Computed values

We ran r2SCAN meta-GGA on Lu2Si2O7 in C2/m, no. 12 (temperature: 300) and found that its lattice thermal conductivity in its best direction at 300 K by the Boltzmann equation in r2SCAN is 11.29 W/(m K), its lattice thermal conductivity in its worst direction at 300 K by the Boltzmann equation in r2SCAN is 7.11 W/(m K), its ratio of the best direction's lattice thermal conductivity to the worst's at 300 K by the Boltzmann equation in r2SCAN is 1.59, its mean lattice thermal conductivity with one isotope of each element at 300 K by the Boltzmann equation in r2SCAN is 9.24 W/(m K), its mean width of the phonons, as a share of their frequency, at 300 K by the Boltzmann equation in r2SCAN is 1.6 % and its share of the lattice thermal conductivity that is tunnelling between modes at 300 K by the Boltzmann equation in r2SCAN is 2 %. We ran r2SCAN meta-GGA on Rh2ZnO4 in Fd-3m, no. 227 (temperature: 300) and found that its lattice thermal conductivity in its best direction at 300 K by the Boltzmann equation in r2SCAN is 52.57 W/(m K), its mean lattice thermal conductivity with one isotope of each element at 300 K by the Boltzmann equation in r2SCAN is 54.78 W/(m K), its share of the heat-carrying phonons' scattering that is by four-phonon collisions at 300 K by the Boltzmann equation in r2SCAN is 6 % and its free path beyond which half of the heat is carried at 300 K by the Boltzmann equation in r2SCAN is 180.9 nm. When pyrite-type MgF2 (temperature: 300) is calculated with r2SCAN meta-GGA, the lattice thermal conductivity in its best direction at 300 K by the Boltzmann equation in r2SCAN is 9.76 W/(m K), the lattice thermal conductivity in its worst direction at 300 K by the Boltzmann equation in r2SCAN is 9.76 W/(m K), the ratio of the best direction's lattice thermal conductivity to the worst's at 300 K by the Boltzmann equation in r2SCAN is 1.00, the mean lattice thermal conductivity with one isotope of each element at 300 K by the Boltzmann equation in r2SCAN is 9.86 W/(m K), the mean width of the phonons, as a share of their frequency, in r2SCAN at 300 K is 1.7 % and the share of the lattice thermal conductivity that is tunnelling between modes at 300 K by the Boltzmann equation in r2SCAN is 9 %. We ran r2SCAN meta-GGA on Be2CuBS4 in Pmn2_1, no. 31 (temperature: 300) and found that its lattice thermal conductivity in its best direction at 300 K by the Boltzmann equation in r2SCAN is 19.39 W/(m K), its mean lattice thermal conductivity with one isotope of each element at 300 K by the Boltzmann equation in r2SCAN is 18.06 W/(m K), its share of the heat-carrying phonons' scattering that is by four-phonon collisions at 300 K by the Boltzmann equation in r2SCAN is 5 % and its free path beyond which half of the heat is carried at 300 K by the Boltzmann equation in r2SCAN is 318.1 nm. We ran r²SCAN+rVV10 on AgLa3SiSe7 in P6_3, no. 173 (temperature: 300) and found that its lattice thermal conductivity in its best direction at 300 K by the Boltzmann equation in r2SCAN is 2.42 W/(m K), its mean lattice thermal conductivity with one isotope of each element at 300 K by the Boltzmann equation in r2SCAN is 1.72 W/(m K), its share of the heat-carrying phonons' scattering that is by four-phonon collisions at 300 K by the Boltzmann equation in r2SCAN is 7 % and its free path beyond which half of the heat is carried at 300 K by the Boltzmann equation in r2SCAN is 26.9 nm. We ran r2SCAN meta-GGA on ZrCuSiAs-type ZnLaAsO in P4/nmm, no. 129 (temperature: 300, grain: 20) and found that its lattice thermal conductivity in its best direction at 300 K by the Boltzmann equation in r2SCAN is 7.63 W/(m K), its mean lattice thermal conductivity with one isotope of each element at 300 K by the Boltzmann equation in r2SCAN is 6.18 W/(m K), its share of the heat-carrying phonons' scattering that is by four-phonon collisions at 300 K by the Boltzmann equation in r2SCAN is 7 % and its free path beyond which half of the heat is carried at 300 K by the Boltzmann equation in r2SCAN is 21.6 nm. When Pt3Zn2O8 in P2/m, no. 10 (temperature: 300) is calculated with r2SCAN meta-GGA, the lattice thermal conductivity in its best direction at 300 K by the Boltzmann equation in r2SCAN is 33.52 W/(m K), the lattice thermal conductivity in r2SCAN at 300 K in the worst direction is 8.27 W/(m K), the ratio of the lattice thermal conductivity in r2SCAN at 300 K in the best direction to that in the worst is 4.1, the mean lattice thermal conductivity with one isotope of each element at 300 K by the Boltzmann equation in r2SCAN is 25.15 W/(m K), the mean width of the phonons, as a share of their frequency, in r2SCAN at 300 K is 0.9 % and the share of the heat-carrying phonons' scattering that is by four-phonon collisions at 300 K by the Boltzmann equation in r2SCAN is 7 %. When TlP2N3F2 in Fdd2, no. 43 (temperature: 300) is calculated with r2SCAN meta-GGA, the lattice thermal conductivity in its best direction at 300 K by the Boltzmann equation in r2SCAN is 2.67 W/(m K), the mean lattice thermal conductivity with one isotope of each element at 300 K by the Boltzmann equation in r2SCAN is 2.41 W/(m K), the share of the heat-carrying phonons' scattering that is by four-phonon collisions at 300 K by the Boltzmann equation in r2SCAN is 15 % and the free path beyond which half of the heat is carried at 300 K by the Boltzmann equation in r2SCAN is 5.1 nm. When LaGeBO5 in P3_1, no. 144 (temperature: 300, grain: 20) is calculated with r2SCAN meta-GGA, the lattice thermal conductivity in its best direction at 300 K by the Boltzmann equation in r2SCAN is 4.69 W/(m K), the mean lattice thermal conductivity with one isotope of each element at 300 K by the Boltzmann equation in r2SCAN is 3.28 W/(m K), the share of the heat-carrying phonons' scattering that is by four-phonon collisions at 300 K by the Boltzmann equation in r2SCAN is 9 % and the free path beyond which half of the heat is carried at 300 K by the Boltzmann equation in r2SCAN is 27.3 nm. When HgSrNa2Sb2 in Pmc2_1, no. 26 (temperature: 300) is calculated with r2SCAN meta-GGA, the lattice thermal conductivity in its best direction at 300 K by the Boltzmann equation in r2SCAN is 0.49 W/(m K), the lattice thermal conductivity in its worst direction at 300 K by the Boltzmann equation in r2SCAN is 0.32 W/(m K), the ratio of the best direction's lattice thermal conductivity to the worst's at 300 K by the Boltzmann equation in r2SCAN is 1.54, the mean lattice thermal conductivity with one isotope of each element at 300 K by the Boltzmann equation in r2SCAN is 0.40 W/(m K), the mean width of the phonons, as a share of their frequency, in r2SCAN at 300 K is 6.6 % and the share of the lattice thermal conductivity that is tunnelling between modes in r2SCAN at 300 K is 35 %. When Cs2HfCl6 in P-3m1 (temperature: 300) is calculated with r2SCAN meta-GGA, the lattice thermal conductivity in its best direction at 300 K by the Boltzmann equation in r2SCAN is 0.47 W/(m K), the mean lattice thermal conductivity with one isotope of each element at 300 K by the Boltzmann equation in r2SCAN is 0.43 W/(m K), the share of the heat-carrying phonons' scattering that is by four-phonon collisions at 300 K by the Boltzmann equation in r2SCAN is 23 % and the free path beyond which half of the heat is carried at 300 K by the Boltzmann equation in r2SCAN is 5.2 nm. When zincospiroffite (Zn2Te3O8) (temperature: 300) is calculated with r2SCAN meta-GGA, the lattice thermal conductivity in its best direction at 300 K by the Boltzmann equation in r2SCAN is 2.41 W/(m K), the mean lattice thermal conductivity with one isotope of each element at 300 K by the Boltzmann equation in r2SCAN is 1.89 W/(m K), the share of the heat-carrying phonons' scattering that is by four-phonon collisions at 300 K by the Boltzmann equation in r2SCAN is 15 % and the free path beyond which half of the heat is carried at 300 K by the Boltzmann equation in r2SCAN is 15.0 nm. We ran r2SCAN meta-GGA on Be2BaN2 in I4/mcm, no. 140 (temperature: 300) and found that its lattice thermal conductivity in its best direction at 300 K by the Boltzmann equation in r2SCAN is 17.05 W/(m K), its lattice thermal conductivity in r2SCAN at 300 K in the worst direction is 5.50 W/(m K), its ratio of the lattice thermal conductivity in r2SCAN at 300 K in the best direction to that in the worst is 3.1, its mean lattice thermal conductivity with one isotope of each element at 300 K by the Boltzmann equation in r2SCAN is 13.26 W/(m K), its mean width of the phonons, as a share of their frequency, at 300 K by the Boltzmann equation in r2SCAN is 1.6 % and its share of the lattice thermal conductivity that is tunnelling between modes at 300 K by the Boltzmann equation in r2SCAN is 2 %. We ran r²SCAN+rVV10 on Cs2GeSbAs in P-1 (temperature: 300) and found that its lattice thermal conductivity in its best direction at 300 K by the Boltzmann equation in r2SCAN is 1.09 W/(m K), its lattice thermal conductivity in its worst direction at 300 K by the Boltzmann equation in r2SCAN is 0.37 W/(m K), its ratio of the best direction's lattice thermal conductivity to the worst's at 300 K by the Boltzmann equation in r2SCAN is 2.92, its mean lattice thermal conductivity with one isotope of each element at 300 K by the Boltzmann equation in r2SCAN is 0.66 W/(m K), its mean width of the phonons, as a share of their frequency, at 300 K by the Boltzmann equation in r2SCAN is 3.4 % and its share of the lattice thermal conductivity that is tunnelling between modes at 300 K by the Boltzmann equation in r2SCAN is 11 %. When CdTb4O4Cl6 in P-3m1, no. 164 (temperature: 300) is calculated with r²SCAN+rVV10, the lattice thermal conductivity in its best direction at 300 K by the Boltzmann equation in r2SCAN is 12.50 W/(m K), the mean lattice thermal conductivity with one isotope of each element at 300 K by the Boltzmann equation in r2SCAN is 8.62 W/(m K), the share of the heat-carrying phonons' scattering that is by four-phonon collisions at 300 K by the Boltzmann equation in r2SCAN is 5 % and the free path beyond which half of the heat is carried at 300 K by the Boltzmann equation in r2SCAN is 36.0 nm. When Th2N2Te in I4/mmm, no. 139 (temperature: 300) is calculated with r2SCAN meta-GGA, the lattice thermal conductivity in its best direction at 300 K by the Boltzmann equation in r2SCAN is 14.41 W/(m K), the lattice thermal conductivity in its worst direction at 300 K by the Boltzmann equation in r2SCAN is 2.86 W/(m K), the ratio of the best direction's lattice thermal conductivity to the worst's at 300 K by the Boltzmann equation in r2SCAN is 5.04, the mean lattice thermal conductivity with one isotope of each element at 300 K by the Boltzmann equation in r2SCAN is 10.68 W/(m K), the mean width of the phonons, as a share of their frequency, at 300 K by the Boltzmann equation in r2SCAN is 0.9 % and the share of the lattice thermal conductivity that is tunnelling between modes at 300 K by the Boltzmann equation in r2SCAN is 1 %. We ran r2SCAN meta-GGA on RbNa2Ag3P2 in R-3m (temperature: 300) and found that its lattice thermal conductivity in its best direction at 300 K by the Boltzmann equation in r2SCAN is 0.85 W/(m K), its lattice thermal conductivity in its worst direction at 300 K by the Boltzmann equation in r2SCAN is 0.82 W/(m K), its ratio of the best direction's lattice thermal conductivity to the worst's at 300 K by the Boltzmann equation in r2SCAN is 1.03, its mean lattice thermal conductivity with one isotope of each element at 300 K by the Boltzmann equation in r2SCAN is 0.83 W/(m K), its mean width of the phonons, as a share of their frequency, at 300 K by the Boltzmann equation in r2SCAN is 4.7 % and its free path beyond which half of the heat is carried at 300 K by the Boltzmann equation in r2SCAN is 7.0 nm. When Rh2SrO4 in Pmmn, no. 59 (temperature: 300, grain: 20) is calculated with r2SCAN meta-GGA, the lattice thermal conductivity in its best direction at 300 K by the Boltzmann equation in r2SCAN is 36.76 W/(m K), the mean lattice thermal conductivity with one isotope of each element at 300 K by the Boltzmann equation in r2SCAN is 23.39 W/(m K), the share of the heat-carrying phonons' scattering that is by four-phonon collisions at 300 K by the Boltzmann equation in r2SCAN is 4 % and the free path beyond which half of the heat is carried at 300 K by the Boltzmann equation in r2SCAN is 33.2 nm. When TaNa3O4 in P2/c, no. 13 (temperature: 300) is calculated with r2SCAN meta-GGA, the lattice thermal conductivity in its best direction at 300 K by the Boltzmann equation in r2SCAN is 4.02 W/(m K), the lattice thermal conductivity in its worst direction at 300 K by the Boltzmann equation in r2SCAN is 2.37 W/(m K), the ratio of the best direction's lattice thermal conductivity to the worst's at 300 K by the Boltzmann equation in r2SCAN is 1.69, the mean lattice thermal conductivity with one isotope of each element at 300 K by the Boltzmann equation in r2SCAN is 3.19 W/(m K), the mean width of the phonons, as a share of their frequency, in r2SCAN at 300 K is 2.9 % and the share of the lattice thermal conductivity that is tunnelling between modes at 300 K by the Boltzmann equation in r2SCAN is 12 %. We ran r2SCAN meta-GGA on USr2N3Br in P-6m2, no. 187 (temperature: 300) and found that its lattice thermal conductivity in its best direction at 300 K by the Boltzmann equation in r2SCAN is 6.86 W/(m K), its mean lattice thermal conductivity with one isotope of each element at 300 K by the Boltzmann equation in r2SCAN is 5.30 W/(m K), its share of the heat-carrying phonons' scattering that is by four-phonon collisions at 300 K by the Boltzmann equation in r2SCAN is 9 % and its free path beyond which half of the heat is carried at 300 K by the Boltzmann equation in r2SCAN is 31.6 nm. When SmSF in P4/nmm (temperature: 300) is calculated with r2SCAN meta-GGA, the lattice thermal conductivity in its best direction at 300 K by the Boltzmann equation in r2SCAN is 5.81 W/(m K), the mean lattice thermal conductivity with one isotope of each element at 300 K by the Boltzmann equation in r2SCAN is 5.55 W/(m K), the share of the heat-carrying phonons' scattering that is by four-phonon collisions at 300 K by the Boltzmann equation in r2SCAN is 5 % and the free path beyond which half of the heat is carried at 300 K by the Boltzmann equation in r2SCAN is 26.4 nm. When Ag2NaSbO4 in P2/c, no. 13 (temperature: 300) is calculated with r2SCAN meta-GGA, the lattice thermal conductivity in its best direction at 300 K by the Boltzmann equation in r2SCAN is 1.79 W/(m K), the lattice thermal conductivity in its worst direction at 300 K by the Boltzmann equation in r2SCAN is 0.97 W/(m K), the ratio of the best direction's lattice thermal conductivity to the worst's at 300 K by the Boltzmann equation in r2SCAN is 1.84, the mean lattice thermal conductivity with one isotope of each element at 300 K by the Boltzmann equation in r2SCAN is 1.28 W/(m K), the mean width of the phonons, as a share of their frequency, in r2SCAN at 300 K is 4.7 % and the share of the lattice thermal conductivity that is tunnelling between modes in r2SCAN at 300 K is 22 %. When AlNaSi2S6 in Cc, no. 9 (temperature: 300) is calculated with r2SCAN meta-GGA, the lattice thermal conductivity in its best direction at 300 K by the Boltzmann equation in r2SCAN is 1.53 W/(m K), the mean lattice thermal conductivity with one isotope of each element at 300 K by the Boltzmann equation in r2SCAN is 1.21 W/(m K), the share of the heat-carrying phonons' scattering that is by four-phonon collisions at 300 K by the Boltzmann equation in r2SCAN is 16 % and the free path beyond which half of the heat is carried at 300 K by the Boltzmann equation in r2SCAN is 20.7 nm. We ran r2SCAN meta-GGA on BiHo6SbO6 in Cm, no. 8 (temperature: 300) and found that its lattice thermal conductivity in its best direction at 300 K by the Boltzmann equation in r2SCAN is 2.16 W/(m K), its mean lattice thermal conductivity with one isotope of each element at 300 K by the Boltzmann equation in r2SCAN is 1.70 W/(m K), its share of the heat-carrying phonons' scattering that is by four-phonon collisions at 300 K by the Boltzmann equation in r2SCAN is 18 %, its free path beyond which half of the heat is carried at 300 K by the Boltzmann equation in r2SCAN is 19.3 nm, its lattice thermal conductivity along a at 300 K by the Boltzmann equation in r2SCAN is 1.59 W/(m K) and its lattice thermal conductivity along b at 300 K by the Boltzmann equation in r2SCAN is 2.16 W/(m K).